At the r²SCAN+rVV10 level, RuY2Cl2 [R-3m] shows a density of 4.90 g/cm³, a decomposition energy ΔEd (compound minus competing phases) of 169 meV/atom, a cohesive energy of 5.06 eV atom⁻¹ and a total density of states (TDOS) at EF of 0.47 per eV per atom.
At the linear response in LDA level, Ni3Ho2B6 [Cmmm] shows a largest Stoner product of 0.62.
According to r²SCAN+rVV10, Be(N3)Cl [Pnma] has a net magnetization of 0.00 μB/atom.
At the Boltzmann equation in PET-MAD, on a structure that the potential relaxed and DFT didn't level, CuZn3RhO5 [R3m] (temperature: 300) shows an average phonon thermal conductivity at room temperature from Boltzmann transport with an ML potential of 23.11 W/(m K), a κL along the highest-κL direction (BTE, MLIP, 300 K) of 27.76 W/(m K), a min. principal κL (300 K, BTE, MLIP) of 13.82 W/(m K), a κL anisotropy (max/min) at room temperature from the phonon BTE with an ML potential of 2.01, a κL,avg (300 K, isotopically pure, BTE, MLIP) of 24.98 W/(m K) and an average fractional linewidth Γ/ω at room temperature from the phonon BTE with an ML potential of 0.6 %.